formula, symmetry, system, method, cell volume per atom [Å³ per atom]
2H-SnS2, P-3m1, -1.6% biaxial strain in the (0001) plane, DFT-LDA, 21
Pt3IrAl4, R3, -, PET-OMat-S (machine-learned potential), 15
LaInV₂O₈, "I-4m2, tetragonal", -, DFT (PBE), 14
Si₂CGe, "Cm, monoclinic", -2.4% biaxial strain parallel to (010), GFN1-xTB (tight binding), 16